We ran GGA-PBEsol on KMgAlH6 (space group I4/mmm) and found that its volumetric mass density is 1.53 g/cc.
We ran GGA-PBE on Ta3Al2 (space group P4/mbm, #127) (ISPIN = 1) and found that its volumetric mass density is 11.66 g/cc, its cohesive energy is 6.48 eV atom⁻¹ and its density of states at the Fermi level is 0.30 per eV per atom.
When Ra3Dy4O9 (space group R-3c, #167) (ISPIN = 1) is calculated with r2SCAN meta-GGA, the volumetric mass density is 8.74 g/cc.
When RaPtO3 (space group Pnma, #62) is calculated with r2SCAN meta-GGA, the volumetric mass density is 9.54 g/cc, the decomposition energy (negative if stable) is -104 meV/atom and the cohesive energy is 4.82 eV atom⁻¹.
We ran r²SCAN+rVV10 on CuAs2F7 (space group Cm, #8) and found that its volumetric mass density is 3.86 g/cc, its decomposition energy (negative if stable) is 122 meV/atom and its cohesive energy is 3.64 eV atom⁻¹.
We ran r2SCAN meta-GGA on LiCuS (space group P4/nmm) and found that its volumetric mass density is 3.95 g/cc and its cohesive energy is 3.62 eV atom⁻¹.
When Mg2CrReO6 (space group R3, #146) is calculated with r²SCAN+rVV10, the volumetric mass density is 6.27 g/cc, the decomposition energy (negative if stable) is 75 meV/atom and the cohesive energy is 5.63 eV atom⁻¹.
We ran r²SCAN+rVV10 on SrAu2S2 (space group I4_1/amd, #141) and found that its volumetric mass density is 7.64 g/cc, its decomposition energy (negative if stable) is 5 meV/atom and its cohesive energy is 4.17 eV atom⁻¹.
When ordered Ba0.5Sr0.5Ga3Te4 (space group R-3m, #166) is calculated with r²SCAN+rVV10, the volumetric mass density is 4.90 g/cc and the cohesive energy is 3.43 eV atom⁻¹.
We ran r²SCAN+rVV10 on Gd2Re2I (space group P6_3/mmc, #194) and found that its volumetric mass density is 10.30 g/cc, its cohesive energy is 5.72 eV atom⁻¹ and its density of states at the Fermi level is 0.398 per eV per atom.
We ran GGA-PBEsol on Na2LaSiO4F (space group I4/mcm, #140) and found that its volumetric mass density is 4.59 g/cc.
When AlTeI7 (space group P-1, #2) is calculated with r²SCAN+D4, the volumetric mass density is 4.47 g/cc and the decomposition energy (negative if stable) is -6 meV/atom.
We ran r²SCAN+U on KTl2MoF6 (space group Fm-3m, #225) and found that its volumetric mass density is 5.89 g/cc and its decomposition energy (negative if stable) is 6 meV/atom. When KTl2MoF6 (Fm-3m) is measured, the density is 6 g/cm³ (elpasolite, powder).
We ran r²SCAN+rVV10 on RbOH·H2O (space group Cmc21) and found that its volumetric mass density is 3.01 g/cc, its decomposition energy (negative if stable) is -22 meV/atom and its cohesive energy is 3.59 eV atom⁻¹.
We ran r2SCAN meta-GGA on ZrFe5P2 (space group R-3m) and found that its volumetric mass density is 7.01 g/cc, its decomposition energy (negative if stable) is 25 meV/atom, its cohesive energy is 4.99 eV atom⁻¹ and its density of states at the Fermi level is 0.44 per eV per atom.
When ordered YAs0.25P0.75 (space group R-3m, #166) is calculated with r²SCANh, the volumetric mass density is 4.66 g/cc.
We ran r2SCAN meta-GGA on LiNi2CuB2 (space group P6_2, #171) and found that its volumetric mass density is 5.96 g/cc, its decomposition energy (negative if stable) is 67 meV/atom, its cohesive energy is 4.75 eV atom⁻¹ and its density of states at the Fermi level is 0.28 per eV per atom.
When Mn2VCl6 (space group R-3) is calculated with GGA-PBE, the volumetric mass density is 2.65 g/cc and the cohesive energy is 3.58 eV atom⁻¹.
We ran r2SCAN meta-GGA on ZrNiSi (space group Pnma, #62) and found that its volumetric mass density is 6.64 g/cc, its decomposition energy (negative if stable) is -36 meV/atom, its cohesive energy is 5.94 eV atom⁻¹ and its density of states at the Fermi level is 0.16 per eV per atom.
When Mn3Rh4Te (space group R-3m) is calculated with r2SCAN meta-GGA, the volumetric mass density is 9.79 g/cc, the decomposition energy (negative if stable) is 2 meV/atom, the cohesive energy is 4.63 eV atom⁻¹ and the density of states at the Fermi level is 0.27 per eV per atom.
We ran r2SCAN meta-GGA on RhVO4 (space group P2/c) and found that its volumetric mass density is 6.11 g/cc, its decomposition energy (negative if stable) is 38 meV/atom and its cohesive energy is 5.40 eV atom⁻¹.
We ran r²SCAN+U on Sr2Co2O5 (space group Cmcm, #63) and found that its volumetric mass density is 5.29 g/cc and its decomposition energy (negative if stable) is 34 meV/atom.
When Li5CuO4 (space group P2/c) (no spin) is calculated with r2SCAN meta-GGA, the volumetric mass density is 3.10 g/cc and the cohesive energy is 4.02 eV atom⁻¹.
We ran r2SCAN meta-GGA on ZrMnCoNi (space group F-43m, #216) and found that its volumetric mass density is 7.54 g/cc, its cohesive energy is 4.89 eV atom⁻¹ and its density of states at the Fermi level is 0.488 per eV per atom.
We ran r²SCAN+U on BaYCo2O5 (space group P4/mmm, #123) and found that its volumetric mass density is 6.21 g/cc and its density of states at the Fermi level is 0.10 per eV per atom.
We ran GGA-PBE on Li2RhF7 (space group P4_2/m, #84) and found that its volumetric mass density is 2.50 g/cc, its decomposition energy (negative if stable) is 26 meV/atom, its cohesive energy is 3.74 eV atom⁻¹ and its density of states at the Fermi level is 0.97 per eV per atom.
We ran r2SCAN meta-GGA on LiCoSeS (space group I2_12_12_1, #24) and found that its volumetric mass density is 3.63 g/cc, its cohesive energy is 3.61 eV atom⁻¹ and its density of states at the Fermi level is 0.731 per eV per atom.
We ran r2SCAN meta-GGA on Bi2Al2Cr2O9 (space group P2, #3) and found that its volumetric mass density is 6.51 g/cc, its decomposition energy (negative if stable) is 84 meV/atom and its cohesive energy is 5.23 eV atom⁻¹.
When Rb2Mn2HF5 (space group Cm, #8) is calculated with r²SCAN+U, the volumetric mass density is 4.16 g/cc and the decomposition energy (negative if stable) is 16 meV/atom.
When TiVCl6 (space group R-3, #148) is calculated with GGA-PBE, the volumetric mass density is 2.86 g/cc, the decomposition energy (negative if stable) is 86 meV/atom, the cohesive energy is 3.81 eV atom⁻¹ and the density of states at the Fermi level is 0.22 per eV per atom.
When La2Te (space group I4/mmm, #139) is calculated with r²SCAN+rVV10, the volumetric mass density is 7.07 g/cc, the cohesive energy is 4.89 eV atom⁻¹ and the density of states at the Fermi level is 0.879 per eV per atom.
When Li4Nb2O5 (space group Pmm2) is calculated with r2SCAN meta-GGA, the volumetric mass density is 4.27 g/cc, the decomposition energy (negative if stable) is 107 meV/atom and the cohesive energy is 5.36 eV atom⁻¹.